Computed values

According to PET-OMat-S (machine-learned potential), intermetallic Ti3MoAlCo (Amm2) has a transverse elastic wave velocity in the polycrystal of 3.119 km s⁻¹ and an elastic-constant Debye temperature TD of 420.2 K.
According to HSEsol, Y4BSe2S (Cmmm) has a transverse elastic wave velocity in the polycrystal of 3.348 km s⁻¹ and an elastic-constant Debye temperature TD of 395.4 K.
According to MACE-MPA-0 (machine-learned potential), the manganese iron boride MnFe3B4 (Pc) has a transverse elastic wave velocity in the polycrystal of 5.037 km s⁻¹ and an elastic-constant Debye temperature TD of 835.0 K.
At the MACE-MPA-0 (machine-learned potential) level, ordered RbO2I0.75Cl0.25 (Imm2) shows a transverse elastic wave velocity in the polycrystal of 1.506 km s⁻¹ and an elastic-constant Debye temperature TD of 175.8 K.
According to SevenNet-0+D3(BJ) (machine-learned potential), the yttrium bismuth copper oxide Y2BiCu3O6 (C2/m) has a transverse elastic wave velocity in the polycrystal of 1.849 km s⁻¹ and an elastic-constant Debye temperature TD of 248.0 K.
At the PET-OMAD-S (machine-learned potential) level, Zr3SiGe2 (C2/c) shows a transverse elastic wave velocity in the polycrystal of 3.321 km s⁻¹ and an elastic-constant Debye temperature TD of 419.3 K.
According to DFT-PBEsol, CsBeCl3 (C2/m) has a transverse elastic wave velocity in the polycrystal of 1.371 km s⁻¹ and an elastic-constant Debye temperature TD of 150.8 K.
At the PET-OMAD-S (machine-learned potential) level, CuAg5Al9 (C2) shows a transverse elastic wave velocity in the polycrystal of 2.420 km s⁻¹ and an elastic-constant Debye temperature TD of 322.5 K.
At the PET-OMAD-S (machine-learned potential) level, ordered BaSi0.5Ge0.5Te3 (P1) shows a transverse elastic wave velocity in the polycrystal of 1.170 km s⁻¹ and an elastic-constant Debye temperature TD of 118.5 K.
At the PET-MAD-S 1.6 (machine-learned potential) level, ordered Ba2CN2BrI0.5Cl0.5 (P1) shows a transverse elastic wave velocity in the polycrystal of 1.626 km s⁻¹ and an elastic-constant Debye temperature TD of 180.9 K.
According to DFT-PBEsol, the calcium cadmium vanadium oxide CaCdV2O7 (C2) has a transverse elastic wave velocity in the polycrystal of 2.704 km s⁻¹ and an elastic-constant Debye temperature TD of 373.3 K.
According to PET-OMAD-S (machine-learned potential), LiAl3In2S4Se4 (P-4) has a transverse elastic wave velocity in the polycrystal of 2.205 km s⁻¹ and an elastic-constant Debye temperature TD of 253.4 K.
At the SevenNet-l3i5 (machine-learned potential) level, intermetallic NbTa4Mo4 (Imm2) shows a transverse elastic wave velocity in the polycrystal of 1.795 km s⁻¹ and an elastic-constant Debye temperature TD of 235.0 K.
At the PET-OMAD-S (machine-learned potential) level, the zirconium titanium tin silicide ZrTi6Sn2Si2 (R3m) shows a transverse elastic wave velocity in the polycrystal of 2.845 km s⁻¹ and an elastic-constant Debye temperature TD of 368.1 K.
At the SevenNet-l3i5 (machine-learned potential) level, ordered CdSe0.25S0.25Te0.5 (I-4) shows a transverse elastic wave velocity in the polycrystal of 1.569 km s⁻¹ and an elastic-constant Debye temperature TD of 165.6 K.
At the DFT-PBEsol level, AgAuSb2Te2 (Cm) shows a transverse elastic wave velocity in the polycrystal of 1.414 km s⁻¹ and an elastic-constant Debye temperature TD of 158.6 K.